DFT results

Q: What does harmonic transition-state theory on RPBE//rev-vdW-DF2 give for the reaction cyclo[CCCHCHCH]* → CHCHCHCC* on Al/Cu-terminated η2-CuAl(001) (axes b < c < a) (remark: the surface itself rearranges)?
A: The log10 of the backward rate constant in s⁻¹ (300 °C) is 9.8.

Q: What does optB88-vdW on rev-vdW-DF2 geometries give for an ordered monolayer of the thiol C4H10S (R-SH → RS* + ½ H2, R = butyl) on unmodified palladium (111) (coverage 5.09 molecules nm⁻², 1 per surface cell) (remark: this kind of calculation missed its lab check; r2SCAN+rVV10's magnetism here may be an artefact; such changes were mostly too negative; noisy by about 0.05 eV)?
A: The change in work function on coating is -1.73 eV.